{"compound": "Cr2GeC", "space_group": "P63/mmc", "method": "DFT-r2SCAN", "lowest optical vibration at Γ [cm⁻¹]": -264, "highest vibration at Γ, without the longitudinal shift [cm⁻¹]": 670}
{"compound": "Ti12Mn12N5", "space_group": "F-43m", "method": "DFT-r2SCAN", "lowest optical vibration at Γ [cm⁻¹]": 127, "highest vibration at Γ, without the longitudinal shift [cm⁻¹]": 660}
{"compound": "B2O3", "space_group": "Cc", "method": "r2SCAN+rVV10", "lowest optical vibration at Γ [cm⁻¹]": 32, "highest vibration at Γ, with the longitudinal shift [cm⁻¹]": 1568}
{"compound": "MgCN2", "space_group": "R-3m", "method": "r2SCAN+rVV10", "lowest optical vibration at Γ [cm⁻¹]": 263, "highest vibration at Γ, with the longitudinal shift [cm⁻¹]": 2286}